Task: estimate the mBEEF result for a tin substitutional on magnesium in PtMgBa$_2$O$_6$ (Fm$\bar{3}$m) (1-in-4 replacement).
Answer: density of states N(E) averaged over approximately E$_F$ ± 0.4 eV 0.597 states/eV per atom